DFT results

Q: What does PW91 give for silver aluminum ditelluride (space group P-3m1) (+3% biaxial strain in the (0001) plane)?
A: The ⟨v$_F$⟩ is 3.742 10⁵ m/s, the E$_{strain}$ is 10.52 meV/atom and the mean in-plane stress σ$_∥$ (positive = tensile) is 2.077 GPa.